α-cristobalite SiO2(101) surface with 4.9 single silanol groups per nm², band of the symmetric N-C stretch of CH3 bonded to N (one mode per cell) at the reacting site before the step O-Hf(C5H5)(NMe2)(OH)* + H2O → O-Hf(C5H5)(OH)2* + HNMe2 (earlier: HfCp(NMe2)3 binds at O-H and loses NMe2 as HNMe2, then H2O replaces the grafted group's NMe2 with OH, releasing HNMe2), 1.6 nm² cell by DFT-PBEsol → mean bond length ⟨r⟩ of the stretching bonds 1.455 Å